First-principles data

When LiTiPdTl (space group F-43m, cubic) is calculated with HSE06, the theoretical direct gap E<sub>g</sub>,dir is 1.329 eV and the hole effective mass m<sub>h</sub>* harmonically averaged over directions is 0.777 mₑ. When Mg2AgZn2Hg (space group C2/m) (+1.5% biaxial strain in the (001) plane) is calculated with PET-OMat-S (machine-learned potential) (remark: without LO-TO splitting), the highest optical phonon frequency at Γ is 234 cm-1. When InAsS<sub>3</sub> (space group Cmc2<sub>1</sub>, orthorhombic) is calculated with rVV10, the ΔH<sub>f</sub> is -0.44 eV atom⁻¹. We ran PET-OMat-S (machine-learned potential) on HfAuAl (space group P-62m) and found that its average volume per atom is 18.4 Å^3/atom.